formula & space group & theory & remark & zone-center LO phonon frequency [cm⁻¹] \\
\hline
1T-ZrS2 & P-3m1 & r2SCAN+D4 & the highest of several in any direction & 349 \\